Calculated properties

[DFT-HSE06] SrBe3O4 [P-62c], Sr vacancy (remark: further charges may be stable): (-/2-) double acceptor level above the valence band = 1.35 eV, (-/2-) double acceptor level below the conduction band = 4.38 eV
[r2SCAN with HSE06 band edges] La₆MoO₁₂ [R3̄, #148], oxygen-site vacancy, 18f site at (0.04, 0.18, 0.89), most favorable growth conditions for the defect (remark: further charges may be stable): E_form at the VBM (q = +2) = -4.39 eV, E_form at the VBM (q = +1) = -1.87 eV
[DFT-r2SCAN] Ta₅N₆ [P6₃/mcm, #193], dilute Si impurity (remark: it replaces Ta; with a chemical potential of -1.7 eV for the replaced atom): solution energy relative to the elemental solute = 0.32 eV
[DFT-r2SCAN] HfZrO₄ [Pc, #7], substitutional yttrium on the hafnium site next to substitutional tantalum on the hafnium site, compositionally ordered alloy (remark: some electrons of Ta_Hf–Y_Hf(-4) may be the host's own; some electrons of Ta_Hf(-3) may be the host's own): binding energy for Ta_Hf³⁻ + Y_Hf⁻ -> (Ta_Hf-Y_Hf)⁴⁻ (positive = bound) = -0.28 eV
[DFT-r2SCAN] Ni3PtSi4 [Pm], (100) surface, ending in Si over 2 Ni: workfunction = 4.84 eV
[r2SCAN with HSE06 band edges] spinel ZnRh₂O₄, substitutional indium on the zinc site (remark: further charges may be stable): number of unpaired electrons in the +1 charge state = 0.00, number of unpaired electrons in the 0 charge state = 1
[r2SCAN with HSE06 band edges] BeCdSi₂P₄ [I4̄, #82], substitutional carbon on the phosphorus site, under the most favorable growth conditions for the defect: E_form at the VBM (q = +1) = 2.72 eV, E_form at the VBM (q = 0) = 2.74 eV, E_form at the VBM (q = -1) = 2.79 eV
[r2SCAN with HSE06 band edges] Zn₂SeS [P3m1, #156], selenium-site vacancy, under the most favorable growth conditions for the defect: E_form at the VBM (q = +2) = -0.48 eV, E_form at the VBM (q = +1) = 1.13 eV, E_form at the VBM (q = 0) = 1.75 eV, E_form at the VBM (q = -1) = 4.39 eV, E_form at the VBM (q = -2) = 6.70 eV
[DFT-HSE06] AgInTeSe [Cc, #9], substitutional fluorine on the selenium site: (+/0) donor level above the valence band = 0.91 eV, (+/0) donor level below the conduction band = 0.01 eV
[CCSD(T) embedded in RPA+] ZnS, B migration by the interstitial mechanism, zinc-blende, charge +3 (remark: this method missed its lab check): three-dimensional diffusion barrier = 1.14 eV
[DFT-r2SCAN] MgO, hydrogen interstitial next to an oxygen-site vacancy: metastable (3+/2+) triple donor level above the valence band = 1.37 eV
[DFT-r2SCAN] Zr₃Fe [C2/m, #12], (0 0 1) slab, Zr-terminated, with Zr and Fe beneath: isotropic part of the surface stress tensor (positive for tension) = 0.9 N/m
[r2SCAN+rVV10] NbSeS [R3m, #160]: ΔHf = -1.11 eV atom⁻¹
[r2SCAN+rVV10] C₁₀H₁₈N₂O₇ [Pc, #7], (0 1 0) slab, terminated by half a plane of H, with HO (out of CHO), H (out of CH), CH, CH (out of CH₂), C (out of CH₃), H, O, C (out of CON), ON (out of CON), 3 H (out of CH₃), H (out of CH₂), C (out of CH), C (out of CHO), H, half a plane of H and H beneath, from the bulk band edges: ionization energy = 6.73 eV
[r2SCAN with HSE06 band edges] SrYF5 [C2/c], Li on Sr's site (remark: further charges may be stable): E_ZPL (electron capture, initial charge 0) = 7.00 eV, lattice reorganization energy λ (e⁻ capture, initial q = 0) = 3.63 eV, mean phonon energy of the q → q − 1 electron-capture transition with q = 0 = 29 meV, lower bound on the Huang–Rhys factor S for electron capture in charge state 0 = 124.4, classical energy barrier to non-radiative electron capture by the defect in charge state 0 = 0.78 eV, Eem (radiative e⁻ capture, initial charge 0) = 3.37 eV
[DFT-HSE06] gamma-CoV₂O₆, (1 0 0) slab, terminated by 2 O, with O, 2 V and 2 O beneath, from the bulk band edges: ionization energy = 8.66 eV